Calculated properties

formula; space group; case; theory; remark; result
Sc4SbS3; P63/mmc; -; DFT (PBEsol); -; density of states within about 0.4 eV of the Fermi level 0.492 states/eV per atom
Pt6ZnSb; Fm-3m; neutral Pt vacancy, 32-atom cell; HISS; -; density of states within about 0.4 eV of the Fermi level 0.376 states/eV per atom
Ba2Zn4AlSn3; P-4m2; -; r²SCAN+SOC; doubtful; density of states within about 0.4 eV of the Fermi level 0.250 states/eV per atom
B11 TiAu; P4/nmm; Pb substituting for Ti, 1 in 16; DFT (PBEsol); -; density of states within about 0.4 eV of the Fermi level 0.616 states/eV per atom
MgAgCu; P4/nmm; Fe replacing Cu, sublattice concentration 1/8; DFT (PBEsol); -; "density of states within about 0.4 eV of the Fermi level 0.381 states/eV per atom; spin polarisation near the Fermi level -20.78 %; net spin moment of the cell 2.371 μB; largest spin moment on one atom 2.498 μB"
Ti2Rh; Cmcm; neutral missing Rh atom, 36-atom supercell; HSE12; -; density of states within about 0.4 eV of the Fermi level 0.467 states/eV per atom
PdSi2; Pnnm; -; HISS; doubtful: the k-mesh, or the interpolation on it, may be too coarse; density of states within about 0.4 eV of the Fermi level 0.238 states/eV per atom
Hf5In3; Cmmm; neutral missing Hf atom (site 2 of 3), 32-atom supercell; TM; -; density of states within about 0.4 eV of the Fermi level 0.872 states/eV per atom